Computed values

## bare W(110), surface W atom (bonded to 10 W, and to 2 Si of the adsorbate; 0.1 Å above the adsorbate-free surface's top heavy atom) beside reacted Si2H6 (split into 2 × SiH3 (on W)), coverage 0.88 per nm²
r2SCAN ΔSCF on r2SCAN+rVV10 geometries results
remark: its lab check passed, but had no case like this; other products may be lower
W 4f7/2 core-electron binding energy (CEBE) from E$_F$ on a scale anchored to one measured line: 31.10 eV
binding energy offset of the tungsten 4f7/2 photoemission peak from the substrate's own peak: -0.29 eV
W 4f7/2 BE shift from the substrate line (initial-state part only): -0.25 eV
final-state component of the W 4f7/2 CLS (referenced to the substrate line): -0.04 eV